We ran r2SCAN+rVV10 on the reaction HfCp(NMe2)3 → Hf(C5H5)(NMe2)2* + NMe2* (HfCp(NMe2)3 = (cyclopentadienyl)tris(dimethylamido)hafnium) at a full inhibitor layer of methanethiol (bound by MeSH → CH3S* + ½ H2; 6.3 per nm²), less one molecule per cell, on bare Ru(0001) surface (lateral cell area: 1.57 nm²) (remark: the inhibitors move aside, over an unknown barrier) and found that its Bader charge of the reacting Ru atom at the transition state is 0.24 e, its Bader charge of the reacting Hf atom at the transition state is 2.31 e and its Bader charge of the reacting N atom at the transition state is -1.10 e.

When B-doped wurtzite AlN with B on 8.33% of cation sites ((0001)-oriented film at 0% biaxial strain, single Al<sub>44</sub>B<sub>4</sub>N<sub>48</sub> special quasirandom structure, lowest unconstrained polarization-switching path found for 48 formula units) is calculated with HSE06 on r2SCAN+rVV10 geometries (remark: not checked against measurements), the switching barrier E<sub>b</sub> is 82.4 meV per formula unit.

We ran rev-vdW-DF2 on the reaction AlH2(Me-amd)* → AlH(Me-amd)* + H* on Al/Ir-terminated IrAl(110) (Me-amd: N,N'-dimethylacetamidinate) and found that its length of the breaking Al-H bond in the transition state is 2.81 Å, its absolute value of the transition-state imaginary frequency, frozen slab is 411 cm-1, its net QTAIM charge on the adsorbate in the transition state is 0.96 e and its zero-point energy correction to the forward activation energy is -0.06 eV.

We ran ωB97X-D3(BJ) on the transition state of the gas-phase reaction MoO2Br2 + SiH(OSiH3)3 → MoO2(Si(OSiH3)3)Br + HBr (singlet path; second reactant: a molecular model of a hydride; surface modeled: silica) (remark: another of the model's groups binds in the highest saddle, which may lie too low) and found that its H-Br distance (forming bond) is 1.56 Å and its forming-bond H-Br Mayer BO is 0.58.

We ran HSE06 on the V<sub>C</sub>-N<sub>C</sub> associate in 3C-carborundum (3C polytype, charge 0, spin 1/2, about Cs symmetry, nucleus: C with 4 Si at 1.87 to 1.89 Å, 1.87 Å from the atom with the most spin, mean of 2 alike) and found that its ¹³C Fermi contact term a is 12.9 MHz, its b(¹³C) (where A∥ = a + 2b) is 2.25 MHz, its N↑ − N↓ in the atom's Voronoi cell is 0.021 electrons, its s contribution to the site's PAW-sphere spin magnetisation is 0.002 electrons and its local p-channel spin population (PAW-sphere projection) is 0.010 electrons.

When gaseous TaMe5 (name: pentamethyltantalum) is calculated with binary-encounter-Bethe (BEB) theory on Hartree-Fock orbitals with an ωB97M-V threshold (remark: not checked against measurements; Hartree-Fock's electronic state may differ from DFT's), the total ionisation cross section σ<sub>ion</sub> for 10 eV electrons is 0.350 Å², the total ionisation cross section σ<sub>ion</sub> for 12 eV electrons is 1.13 Å², the total ionisation cross section σ<sub>ion</sub> for 15 eV electrons is 3.05 Å², the total ionisation cross section σ<sub>ion</sub> for 20 eV electrons is 8.01 Å², the total ionisation cross section σ<sub>ion</sub> for 30 eV electrons is 14.6 Å² and the total ionisation cross section σ<sub>ion</sub> for 50 eV electrons is 19.6 Å².

When the reaction Si-O + H2O → Si-OH + H-O of one molecule with one Si-O bond in phosphosilicate glass (P/Si molar ratio 0.125, simulated as Si<sub>32</sub>P<sub>4</sub>O<sub>74</sub>) (one site selected for a low-lying product, d(Si–O) = 1.65 Å, ∠Si–O–P = 130°, attacked Si with 4 O neighbors, leaving O with 1 P and 1 Si) is calculated with r2SCAN+rVV10 (remark: this method missed its lab check on reaction energies; the glass is a bond-switching model), the ΔG<sub>rxn</sub> (25 °C, each gas at 1 bar) is -0.30 eV, the ΔG<sub>rxn</sub> (400 °C, each gas at 1 bar) is 0.35 eV and the ΔG<sub>rxn</sub> (900 °C, each gas at 1 bar) is 1.17 eV.

When a freestanding (110)-oriented film of rocksalt MgO (Fm-3m, 10 cation layers thick) (2×2 periodicity, 2 × (oxygen exchanged for NH) on each of the two faces per 50 Å² cell) is calculated with r2SCAN+rVV10 (remark: not checked against measurements; sensitive to the arrangement of H), the cation layer 7 effective coordination number (layers numbered from the higher-vacuum-level side) is 6.0, the cation layer 8 effective coordination number (layers numbered from the higher-vacuum-level side) is 6.0, the cation layer 9 effective coordination number (layers numbered from the higher-vacuum-level side) is 5.9 and the cation layer 10 effective coordination number (layers numbered from the higher-vacuum-level side) is 3.9.

We ran PBEsol on r2SCAN+rVV10 geometries on a suspended 6-cation-layer-thick TiO<sub>2</sub> membrane cut parallel to the (112) plane of anatase (I41/amd) (Cl substituted for O at 2 Cl per O, 1 O replaced per 29 Å² on each face) (remark: not checked against measurements; these methods wrongly put other TiO2 phases below rutile) and found that its energy relative to the bulk rutile (P42/mnm) phase and free HCl and H2O at 0 K is 78.4 meV per cation and its bulk transformation energy from rutile (P42/mnm) to the polymorph from which the slab was cut is -63.4 meV per cation.

When H2O adsorbed on a full inhibitor layer of 3-hexyne (bound by hexyne + H* → C6H11*; 2.5 per nm²) on amorphous HfO2 with 6.7 OH per nm² (1.19 nm² cell) is calculated with optB88-vdW//r2SCAN+rVV10 (remark: r2SCAN+rVV10 missed its lab check on layers' densities and losses; one patch of a glass that a learned potential made), the molecular E<sub>ads</sub>, negative for exothermic adsorption is -0.97 eV.

When a vacuum-separated ZrO<sub>2</sub> (011) slab containing 8 cation planes and constructed from the non-centrosymmetric orthorhombic structure (space group Pca2_1) (bulk P along [001], NH-substituted surfaces (3 O replaced per 38 Å² on each)) is calculated with r2SCAN+rVV10 (remark: not checked against measurements; it may have no barrier to the lower form; sensitive to the arrangement of H; only metastable; the k-mesh can miss a band edge), the ionization energy I at the face with positive polarization charge is 4.19 eV, the IP on the negative side of the polarization is 5.22 eV, the electron affinity (EA) on the face with positive polarisation charge is 1.06 eV, the electron affinity of the negative polar surface is 2.08 eV and the calculated bandgap energy (counting any surface states) is 3.14 eV.

We ran scalar-relativistic CCSD(T) on an isolated Ar⁰–Nb⁰ atom pair (lowest-energy spin-unrestricted solution found) (remark: unlike r2SCAN's) and found that its number of unpaired electrons (n<sub>α</sub> − n<sub>β</sub>) at r = 0.5 Å is 1, its number of unpaired electrons (n<sub>α</sub> − n<sub>β</sub>) at r = 1.2 Å is 1, its number of unpaired electrons (n<sub>α</sub> − n<sub>β</sub>) at r = 1.4 Å is 3, its number of unpaired electrons (n<sub>α</sub> − n<sub>β</sub>) at r = 1.5 Å is 3 and its number of unpaired electrons (n<sub>α</sub> − n<sub>β</sub>) at r = 1.6 Å is 3.

We ran HSE06 on r2SCAN geometries on a Ga atom (bonded to 4 O; 3.74 Å from the defect) at an O vacancy holding one H (charge +1; as H on metal; the missing O was bonded to 2 In and 1 Ga; nearest metals Ga at 1.8 Å, In at 2.1 Å, In at 2.2 Å, Ga at 3.1 Å and Ga at 3.2 Å) in amorphous multicomponent oxide with In, Ga and Zn cations in a mole ratio of 1:3:2 (remark: such values missed their lab check; a learned potential made the glass) and found that its quadrupole interaction constant C_Q of the ⁷¹Ga nucleus is 16.3 MHz.

We ran PBE0-D3(BJ)//ωB97X-D3(BJ) on the process TiHCl<sub>2</sub>(g) + e⁻ → TiHCl(g) + Cl⁺(g) + 2e⁻ (remark: not checked against measurements) and found that its thermochemical reaction threshold ΔE(0 K) is 17.59 eV.

When perovskite BaTiO3 with 2 Zr for Ti in 8 formula units (one quasi-random cell, stress-free) is calculated with PBEsol (remark: not checked against measurements), the ΔE vs. 0.75 BaTiO<sub>3</sub> (perovskite) + 0.25 BaZrO<sub>3</sub> (perovskite) is 21.0 meV per formula unit.

When H–O bond scission of OH* to H* + O* over the Al termination of Al<sub>3</sub>Ta(110) is calculated with harmonic transition-state theory on rev-vdW-DF2 (remark: this method missed its lab check on barriers; a lower minimum than the products' lies just after the saddle), the log10 of the reverse rate constant in s⁻¹ at 300 °C, per site at unit coverages is 4.9.